## free-standing (0001) film of 4 cation layers cut from hexagonal (P-3m1) La2O3, 2×2 slab with H<sub>2</sub>O adsorbed on both sides, 3 per 53 Å² on each, indexed to a 3.9 × 3.9 × 6.1 Å cell
one-shot HSE06 on r²SCAN+rVV10 orbitals and geometries results
remark: not checked against measurements; the film left that phase as it relaxed, and what it became depends on the search; the phase may yet survive in DFT; sensitive to the arrangement of H; the k-mesh can miss a band edge
mean IE of the two faces: 5.19 eV
E<sub>vac</sub> − E<sub>CBM</sub> averaged over both faces: 0.83 eV
theoretical electronic band gap (counting any surface states): 4.3 eV

## vacuum-separated ZrO<sub>2</sub> (011) slab containing 8 cation planes and constructed from the nonpolar orthorhombic structure (space group Pbcn), 5.0 x 5.6 x 5.2 Å reference cell for hkl, uncovered surfaces
HSE06 on r²SCAN+rVV10 geometries results
remark: not checked against measurements; the Pbcn crystal isn't quite a minimum; the film left that phase as it relaxed, and what it became depends on the search; the k-mesh can miss a band edge
mean IE of the two faces: 7.46 eV
E<sub>vac</sub> − E<sub>CBM</sub> averaged over both faces: 1.85 eV
theoretical electronic band gap (counting any surface states): 5.6 eV